First-principles data

Q: What does PBEsol ΔSCF on r2SCAN+rVV10 geometries give for a C atom (in C12H16HfN; bonded to H, 2 C and Hf; one of 8 alike) of the adsorbed product of the step O-Hf(MeCp)2(OMe)* + NH3 → O-Hf(MeCp)2(NH2)* + MeOH (earlier: Hf(MeCp)2Me(OMe) binds at O-H and loses Me as CH4) on α-cristobalite SiO2(101) with 4.9 single silanols per nm² (coverage 0.61 per nm²) (remark: not checked against measurements; the product may have lower forms)?
A: The core-level C 1s binding-energy shift (relative to C bonded to H, 2 C and Hf in gaseous Hf(MeCp)2Me(OMe), 1.42, 1.42 and 2.50 Å from its heavy neighbours) is 0.34 eV.

Task: estimate the PBEsol ΔSCF on r2SCAN+rVV10 geometries result for a C atom (bonded to 3 H and C; one of 2 alike) of intact adsorbed iPrOH on amorphous Al2O3 surface at a coverage of 7.2 OH per nm² (adsorbed at a surface density of 0.90 × 10¹⁴ per cm²) (remark: not checked against measurements; one small patch, and a learned potential made the glass; the surface is metastable, as it has a lower form).
Answer: core-level C 1s binding-energy shift (relative to C bonded to 3 H and C in gaseous iPrOH) 0.04 eV

Task: estimate the RPBE ΔSCF on r2SCAN+rVV10 geometries result for a C atom (in C4H9S; bonded to 3 H and C) of reacted BuSH (split into C4H9S (on Ru) and H (on Ru)) on bare Ru(0001) (coverage 0.99 per nm²) (remark: not checked against measurements; other products may be lower).
Answer: core-level C 1s binding-energy shift (relative to C bonded to 3 H and C in gaseous BuSH, after adding the adsorbate-free surface's work function) -1.15 eV

Q: What does r2SCAN ΔSCF on r2SCAN+rVV10 geometries give for a C atom (bonded to 3 H and C) of intact adsorbed Si(nPr)Cl3 on bare Mo(110) surface (adsorbed at a surface density of 0.89 × 10¹⁴ per cm²) (remark: not checked against measurements; at best metastable, as a reacted form is lower)?
A: The core-level C 1s binding-energy shift (relative to C bonded to 3 H and C in gaseous Si(nPr)Cl3, after adding the adsorbate-free surface's work function) is -1.27 eV, the initial-state part of the C 1s shift (relative to C bonded to 3 H and C in gaseous Si(nPr)Cl3, after adding the adsorbate-free surface's work function) is 0.66 eV and the final-state (screening) part of the C 1s shift (relative to C bonded to 3 H and C in gaseous Si(nPr)Cl3, after adding the adsorbate-free surface's work function) is -1.93 eV.

Task: estimate the r2SCAN ΔSCF on r2SCAN+rVV10 geometries result for a C atom (bonded to H and 2 C, and to Ir of the surface) of intact adsorbed hexafluoroacetylacetone (enol) on Ir(111) slab with a p(2×2) array of O adatoms in threefold fcc positions (¼ monolayer) (adsorbed at a surface density of 0.98 × 10¹⁴ per cm²) (remark: not checked against measurements; a bond of the surface opens).
Answer: core-level C 1s binding-energy shift (relative to C bonded to H and 2 C in gaseous Hhfac, after adding the adsorbate-free surface's work function) -2.09 eV, initial-state part of the C 1s shift (relative to C bonded to H and 2 C in gaseous Hhfac, after adding the adsorbate-free surface's work function) 0.72 eV and final-state (screening) part of the C 1s shift (relative to C bonded to H and 2 C in gaseous Hhfac, after adding the adsorbate-free surface's work function) -2.81 eV

Task: estimate the RPBE ΔSCF on r2SCAN+rVV10 geometries result for a C atom (in C3H7Cl2Si; bonded to 3 H and C) of reacted Si(nPr)Cl3 (split into C3H7Cl2Si (on Ti) and Cl (on Ti)) on clean (100)-oriented TiN surface (adsorbed at a surface density of 0.86 × 10¹⁴ per cm²) (remark: not checked against measurements; other products may be lower).
Answer: core-level C 1s binding-energy shift (relative to C bonded to 3 H and C in gaseous Si(nPr)Cl3, after adding the adsorbate-free surface's work function) -2.79 eV

Task: estimate the RPBE ΔSCF on r2SCAN+rVV10 geometries result for a C atom (in C8H24N4Ta; bonded to 3 H and N; C-N 1.47 Å; one of 6 alike) of reacted Ta(NMe2)5 (split into C8H24N4Ta (on W) and C2H6N (on W)) on bare W(110) surface (adsorbed at a surface density of 0.88 × 10¹⁴ per cm²) (remark: not checked against measurements; other products may be lower).
Answer: core-level C 1s binding-energy shift (relative to C bonded to 3 H and N in gaseous Ta(NMe2)5, after adding the adsorbate-free surface's work function) -0.51 eV

Q: What does r2SCAN ΔSCF on r2SCAN+rVV10 geometries give for a C atom (in C4H9S; bonded to 3 H and C) of reacted BuSH (split into C4H9S (on Rh) and H (on Rh)) on bare Rh(111) surface (adsorbed at a surface density of 1.01 × 10¹⁴ per cm²) (remark: not checked against measurements; other products may be lower)?
A: The core-level C 1s binding-energy shift (relative to C bonded to 3 H and C in gaseous BuSH, after adding the adsorbate-free surface's work function) is -1.04 eV, the initial-state part of the C 1s shift (relative to C bonded to 3 H and C in gaseous BuSH, after adding the adsorbate-free surface's work function) is 0.76 eV and the final-state (screening) part of the C 1s shift (relative to C bonded to 3 H and C in gaseous BuSH, after adding the adsorbate-free surface's work function) is -1.80 eV.

Q: What does r2SCAN ΔSCF on r2SCAN+rVV10 geometries give for a C atom (bonded to 2 H, C and Al; one of 3 alike) of intact adsorbed AlEt3 on OH/H-terminated Si(100)-(2×1) (one of each per dimer, all OH on the same side of the dimer row) (adsorbed at a surface density of 0.85 × 10¹⁴ per cm²) (remark: not checked against measurements)?
A: The core-level C 1s binding-energy shift (relative to C bonded to 2 H, C and Al in gaseous AlEt3) is -2.26 eV, the initial-state part of the C 1s shift (relative to C bonded to 2 H, C and Al in gaseous AlEt3) is -0.80 eV and the final-state (screening) part of the C 1s shift (relative to C bonded to 2 H, C and Al in gaseous AlEt3) is -1.46 eV.

Q: What does r2SCAN ΔSCF on r2SCAN+rVV10 geometries give for a C atom (in C4H12NSi; bonded to 3 H and Si; one of 2 alike) of the adsorbed product of the step O-H* + SiMe2(NMe2)2 → O-SiMe2(NMe2)* + HNMe2 on hydroxylated m-HfO2(-111) slab with 2.3 singly coordinated and 2.3 bridge-bonded OH groups per nm² of surface (adsorbed at a surface density of 0.76 × 10¹⁴ per cm²) (remark: not checked against measurements; the product may have lower forms)?
A: The core-level C 1s binding-energy shift (relative to C bonded to 3 H and Si in gaseous SiMe2(NMe2)2) is -0.23 eV, the initial-state part of the C 1s shift (relative to C bonded to 3 H and Si in gaseous SiMe2(NMe2)2) is 0.59 eV and the final-state (screening) part of the C 1s shift (relative to C bonded to 3 H and Si in gaseous SiMe2(NMe2)2) is -0.82 eV.

Task: estimate the HSE06 ΔSCF on r2SCAN geometries result for a defect pair of the C self-interstitial and P at the C position in 4H-SiC (4H polytype, charge +1, on the C site with 4 Si at 1.89 Å, atom: C with 1 C at 1.48 Å, 2 Si at 1.80 to 1.89 Å and 1 P at 1.87 Å, part of the defect) (remark: such values missed their lab check).
Answer: core-level C 1s binding-energy shift (relative to the mean over C's sites in the perfect crystal) 0.63 eV

Q: What does r2SCAN ΔSCF on r2SCAN+rVV10 geometries give for a C atom (bonded to 3 H and Si; one of 3 alike) of intact adsorbed SiMe3(OMe) on bare Cu(111) surface (adsorbed at a surface density of 1.14 × 10¹⁴ per cm²) (remark: not checked against measurements; the hole is probably overscreened in this small cell)?
A: The core-level C 1s binding-energy shift (relative to C bonded to 3 H and Si in gaseous SiMe3(OMe), after adding the adsorbate-free surface's work function) is -0.88 eV and the final-state (screening) part of the C 1s shift (relative to C bonded to 3 H and Si in gaseous SiMe3(OMe), after adding the adsorbate-free surface's work function) is -2.03 eV.

Q: What does HSE06 ΔSCF on r2SCAN+rVV10 geometries give for a C atom (in C6MoO6; bonded to O and Mo, and to N of the surface) of reacted Mo(CO)6 (turned into C6H2MoNO6 (with NH2 from the slab, on Si)) on amorphous Si3N4 with NH2 and NH surface densities of 4.3 and 4.3 nm⁻², respectively (adsorbed at a surface density of 0.86 × 10¹⁴ per cm²) (remark: not checked against measurements; one small patch, and a learned potential made the glass; the surface is metastable, as it has a lower form; other products may be lower; less sure, as electrons probably drifted into a level that the hole pulls down)?
A: The core-level C 1s binding-energy shift (relative to C bonded to O and Mo in gaseous hexacarbonylmolybdenum) is -2.47 eV.

Q: What does r2SCAN ΔSCF on r2SCAN+rVV10 geometries give for a C atom (bonded to H, 2 C and Zr; one of 5 alike) of intact adsorbed ZrCp(NMe2)3 on bare MgO(100) (coverage 0.71 per nm²) (remark: not checked against measurements; a bond of the surface opens)?
A: The core-level C 1s binding-energy shift (relative to C bonded to H, 2 C and Zr in gaseous ZrCp(NMe2)3) is -0.84 eV, the initial-state part of the C 1s shift (relative to C bonded to H, 2 C and Zr in gaseous ZrCp(NMe2)3) is -0.08 eV and the final-state (screening) part of the C 1s shift (relative to C bonded to H, 2 C and Zr in gaseous ZrCp(NMe2)3) is -0.76 eV.

Task: estimate the r2SCAN ΔSCF on r2SCAN+rVV10 geometries result for a C atom (bonded to H, 2 C and Zr; one of 5 alike) of intact adsorbed ZrCp(NMe2)3 on bare CoSi2(111), ending in a Si-Co-Si trilayer (coverage 0.91 per nm²) (remark: not checked against measurements; the hole is probably overscreened in this small cell; a charge-transfer final state, so the main line may lie higher).
Answer: core-level C 1s binding-energy shift (relative to C bonded to H, 2 C and Zr in gaseous ZrCp(NMe2)3, after adding the adsorbate-free surface's work function) 0.52 eV and final-state (screening) part of the C 1s shift (relative to C bonded to H, 2 C and Zr in gaseous ZrCp(NMe2)3, after adding the adsorbate-free surface's work function) -1.61 eV

Task: estimate the r2SCAN ΔSCF on HSE06 geometries result for a C atom (bonded to 4 Si at 1.88 to 1.89 Å; 6.1 Å into the 3C-SiC from the interface) in a stack of SiO2 on 3C-SiC(001) (remark: atoms' shifts narrowly missed their lab check; one small model of the interface).
Answer: core-level C 1s binding-energy shift (relative to the mean line inside the 3C-SiC) 0.00 eV

Task: estimate the r2SCAN ΔSCF on r2SCAN+rVV10 geometries result for a C atom (bonded to 3 C and Ru; one of 2 alike) of intact adsorbed Ru(EtCp)2 on pristine (-111) facet of m-ZrO2 (adsorbed at a surface density of 0.75 × 10¹⁴ per cm²) (remark: not checked against measurements).
Answer: core-level C 1s binding-energy shift (relative to C bonded to 3 C and Ru in gaseous Ru(EtCp)2) 0.15 eV, initial-state part of the C 1s shift (relative to C bonded to 3 C and Ru in gaseous Ru(EtCp)2) 0.97 eV and final-state (screening) part of the C 1s shift (relative to C bonded to 3 C and Ru in gaseous Ru(EtCp)2) -0.82 eV

Task: estimate the PBEsol ΔSCF on r2SCAN+rVV10 geometries result for a C atom (bonded to 3 H and C; 2.7 Å above the adsorbate-free surface's top heavy atom) of intact adsorbed AlEt3 on bare C54-TiSi2(001) (coverage 0.64 per nm²) (remark: not checked against measurements; the thin slab distorts; the surface is metastable, as it has a lower form).
Answer: core-level C 1s binding-energy shift (relative to C bonded to 3 H and C in gaseous AlEt3, after adding the adsorbate-free surface's work function) -1.58 eV